DFT results

crystal & space group & case & functional & remark & highest-frequency Γ mode without LO–TO splitting [cm-1] \\
\hline
Nb$_{3}$Ta$_{2}$Ti & P4/mmm & +3% uniaxial deformation along [110] & HISS & doubtful: it relaxed to a cell whose proportions differ from the given one's by over 8%; without LO-TO splitting & 273 \\